First-principles data

Ca2CrNbO6 [P21/c], (010) surface, 5.5 Å film; PET-OMat-S (machine-learned potential) (remark: not the ground state); surface energy: 1.08 J m-2
ordered Hf0.25Zr0.75S2, Te-on-S substitution (next to 3 Zr) in a sheet, sublattice concentration 1/24; hybrid DFT (HSE06); ionisation energy: 6.80 eV
Heusler Rh2CuSn(110), thickness t = 6.5 Å; DFT (r2SCAN); surface energy: 1.70 J m-2
Ag4Zn3 [I4/mmm], neutral vacancy on the Zn sublattice (next to 8 Ag and 4 Zn), 35-atom host supercell, Zn-rich regime; hybrid DFT (HSE06) (remark: doubtful: it includes the strain energy of another functional's geometry); formation energy E_f: 0.52 eV
Ac2S2Te [P-3m1]; DFT (PBEsol); cell volume per atom: 32.1 Å3/atom
Ba2PtPdGa6 [R-3m], Al-on-Ga substitution, sublattice concentration 1/18; MACE-MPA-0 (machine-learned potential); substitution energy: -0.05 eV
TaAl6 [I4/mmm]; EAM (force field) (remark: doubtful: it relaxed to a cell whose proportions differ from the given one's by over 8%); elastic stiffness constant C44: 22.64 GPa; Poisson's ratio (Hill): 0.397; longitudinal wave velocity of the polycrystalline aggregate: 3.986 km/s; isotropic aggregate V_S: 1.647 km/s; Θ_D (elastic): 216.1 K
CaV2O6 [C2/m], Bi-on-vanadium substitution, sublattice concentration 1/6; hybrid DFT (HSE06); computed largest eigenvalue gap in the neighborhood of the Fermi level: 4.007 eV; computed energy gap between occupied and unoccupied states: 4.007 eV
LaPtGe2 [P2_1/m], Al-on-Ge substitution (3-fold site), sublattice concentration 1/16; DFT (r2SCAN); substitution energy: 0.17 eV
Ti5Mo [P-1], neutral vacancy on the Ti sublattice (13-fold site), periodic cell with 36 atoms; r2SCAN+SOC; density of electronic states g(E) within roughly 0.4 eV on either side of the Fermi level: 1.200 states/eV per atom
NaCd4As3 [R-3m], Bi-on-Cd substitution (4-fold site), sublattice concentration 1/16; rev-vdW-DF2; density of electronic states g(E) within roughly 0.4 eV on either side of the Fermi level: 0.160 states/eV per atom
Sn2Ge5Si5 [P-4m2], neutral Cu interstitial, 48-atom simulation cell, with respect to the elemental phases; SevenNet-0 (machine-learned potential); formation energy E_f: 0.52 eV
MgCu2SiS2TeSe [Cm]; DFT-LDA; electron effective mass m*: 0.17 m₀
CsRbCd2P2 [P-3m1], (11-20) surface, 11.0 Å film; hybrid DFT (HSE06); ionisation energy: 3.87 eV
Ta2VN3 [P-6m2], C substituting for N (next to 6 Ta), 1 in 12; DFT (PBEsol); substitution energy: 2.10 eV
InGaAs2 [P-4m2], (100) surface, 10.4 Å film; hybrid DFT (HSE06); E_vac − E_CBM: 3.89 eV
CaIn2O4 [Cmcm], N-on-O substitution (next to 2 Ca and 3 In), sublattice concentration 1/16; DD-PBE0; computed largest eigenvalue gap in the neighborhood of the Fermi level: 2.584 eV; computed energy gap between occupied and unoccupied states: 2.584 eV; total magnetic moment per cell: 1 μ_B; largest single-site spin moment (m_max): 0.707 μ_B [expt.: undoped CaIn2O4 (Pnma): band gap 3.2 eV (powder, approximate, RuO2-loaded photocatalyst)]
Sc2TiNbGe2(001) [P-4m2], thickness t = 22.0 Å; DFT (PBEsol); density of electronic states g(E) within roughly 0.2 eV on either side of the Fermi level: 0.767 states/eV per atom
Rh3Zn [I4/mmm], neutral O interstitial, periodic cell with 32 atoms; HSE12s; density of electronic states g(E) within roughly 0.4 eV on either side of the Fermi level: 0.515 states/eV per atom
KAg2PSe4(100) [I-42m], thickness t = 6.8 Å; HISS; ionisation energy: 5.62 eV
ScPd6Sn2 [P-62m], (10-10) surface, 12.9 Å film; hybrid DFT (HSE06) (remark: doubtful: it includes the strain energy of another functional's geometry); surface energy: 1.23 J m-2
Ga6N5P [R3], neutral vacancy on the N sublattice (site 1 of 3), 24-atom simulation cell, with respect to the elemental phases; MACE-MPA-0+D3(BJ) (machine-learned potential); formation energy E_f: 2.70 eV
AlPTe2Se2 [P1]; evGW@r2SCAN; computed band gap: 1.93 eV
NbW4Mo(100) [C2/m], thickness t = 11.7 Å; r2SCAN+SOC; density of electronic states g(E) within roughly 0.2 eV on either side of the Fermi level: 0.612 states/eV per atom